1. scission of the Si-N bond of Si(OH)3-NHSiH3 (a Si3N4 model cluster) by OH⁻ in aqueous solution, 3 additional explicit waters, etchant concentration 1 mol/L, associative mechanism, alternative to the lowest-energy path located: ωB97M-V/SMD//B3LYP-D4 (remark: this method missed its lab check; ωB97M-V's Si-N barriers are far below those from measured etch rates) Gibbs free energy barrier at 25 °C (largest rise from the reactants or any preceding minimum) 61.1 kJ/mol
2. Si-H scission by OH⁻ (aq., Si(OSiH3)3-H cluster for native Si oxide), 3 additional explicit H₂O, etchant at 1 mol L⁻¹, associative reaction path: ωB97M-V/C-PCM//B3LYP-D4 (remark: this method missed its lab check) Gibbs free energy barrier at 25 °C (largest rise from the reactants or any preceding minimum) 55.2 kJ/mol, log₁₀(k_TST/s⁻¹) per bond (25 °C, [etchant] = 1 M) 3.1
3. the aqueous cleavage of the Si-H bond of Si(SiH3)F2-H (a cluster model of silicon) by OH⁻, 3 further explicit waters, etchant at 1 mol/L, associative path: PBE0-D3(BJ)/SMD//B3LYP-D4 (remark: this method missed its lab check) Gibbs free energy barrier at 25 °C (largest rise from the reactants or any preceding minimum) 62.6 kJ/mol, log₁₀(k_TST/s⁻¹) per bond (25 °C, [etchant] = 1 M) 1.8
4. the aqueous cleavage of the Si-O bond of SiF3-OSiH3 (a cluster model of SiO2) by H2SO4, 3 further explicit waters, etchant at 1 mol/L, its parts already together, an alternative to the lowest path found, associative path: r2SCAN-D4/SMD//B3LYP-D4 (remark: this method missed its lab check) Gibbs free energy barrier at 25 °C (largest rise from the reactants or any preceding minimum) 67.8 kJ/mol
5. wet-etch step in which aqueous OH⁻ breaks the Si-O bond of the SiO2 cluster model Si(OH)F2-OSi(OH)3, 3 additional explicit H₂O, etchant at 1 mol L⁻¹, associative reaction path: ωB97M-V/C-PCM//B3LYP-D4 (remark: this method missed its lab check) Gibbs free energy barrier at 25 °C (largest rise from the reactants or any preceding minimum) 56.6 kJ/mol, log₁₀(k_TST/s⁻¹) per bond (25 °C, [etchant] = 1 M) 2.9
6. wet-etch step in which aqueous NH2O⁻ breaks the Si-O bond of the SiO2 cluster model Si(OSiH3)2F-OSiH3, 3 additional explicit waters, etchant concentration 1 mol/L, associative mechanism, alternative to the lowest-energy path located: PBE0-D3(BJ)/SMD//B3LYP-D4 (remark: this method missed its lab check) Gibbs free energy barrier at 25 °C (largest rise from the reactants or any preceding minimum) 56.4 kJ/mol
7. hydrolysis of the Si-Si bond in SiH2(OH)-SiH2OH (a cluster model of silicon) in aqueous solution, in pure water, 3 extra waters treated explicitly, associative pathway other than the most favorable one found: LC-ωPBE-D3(BJ)/SMD//B3LYP-D4 (remark: this method missed its lab check) Gibbs free energy barrier at 25 °C (largest rise from the reactants or any preceding minimum) 125.9 kJ/mol
8. aqueous oxidation of the Si-Si bond of SiH2(OH)-SiH2CH3 (a cluster model of carbon-doped silicon) by H2O2, extra explicit H2O: 3, etchant: 1 M, path: alternative to the lowest found, mechanism: one-step oxidation: PBE0-D3(BJ)/SMD//B3LYP-D4 (remark: this method missed its lab check) Gibbs free energy barrier at 25 °C (largest rise from the reactants or any preceding minimum) 107.4 kJ/mol
9. aqueous-phase scission of the boron–oxygen bond in B(OH)2-OB(OH)2 (a molecular model for B2O3) by HF, 3 additional explicit H₂O, etchant at 1 mol L⁻¹, associative reaction path: ωB97M-V/SMD//B3LYP-D4 (remark: this method missed its lab check) Gibbs free energy barrier at 25 °C (largest rise from the reactants or any preceding minimum) 49.0 kJ/mol, log₁₀(k_TST/s⁻¹) per bond (25 °C, [etchant] = 1 M) 4.2, dilute-limit log k at 25 °C (k = second-order Eyring rate constant per bond in M⁻¹ s⁻¹) 4.2
10. H3PO4-assisted hydrolysis of the Si–O bond in the silicon oxynitride cluster model Si(OSiH3)2(NH2)-OSiH3 in aqueous solution, 3 additional explicit H₂O, etchant at 1 mol L⁻¹, associative reaction path: r2SCAN-D4/SMD//B3LYP-D4 (remark: this method missed its lab check) Gibbs free energy barrier at 25 °C (largest rise from the reactants or any preceding minimum) 28.7 kJ/mol, log₁₀(k_TST/s⁻¹) per bond (25 °C, [etchant] = 1 M) 7.8
11. wet-etch step in which HF2⁻(aq) breaks the Si-Si bond of Si(SiH3)(SnH3)(OH)-SiH3 (cluster model of SiGeSn), 3 additional explicit waters, etchant concentration 1 mol/L, associative mechanism, alternative to the lowest-energy path located: PBE0-D3(BJ)/SMD//B3LYP-D4 (remark: this method missed its lab check; rough, as a constrained structure stands in for a saddle) Gibbs free energy barrier at 25 °C (largest rise from the reactants or any preceding minimum) 97.5 kJ/mol
12. Ga(OH)2(H2O)–PH2 + H2O (aqueous Ga–P cleavage, GaP cluster model), hydrolysis in pure water, 3 additional explicit water molecules: PBE0-D3(BJ)/SMD//B3LYP-D4 (remark: this method missed its lab check; the metal has fewer neighbors than in many solids, so may react far more easily than its film; the metal may hold too few waters; ωB97M-V's barriers on metals are below measured ones) Gibbs free energy barrier at 25 °C (largest rise from the reactants or any preceding minimum) 58.0 kJ/mol, log10 of the Eyring rate constant per bond (s⁻¹) in pure water at 25 °C 2.6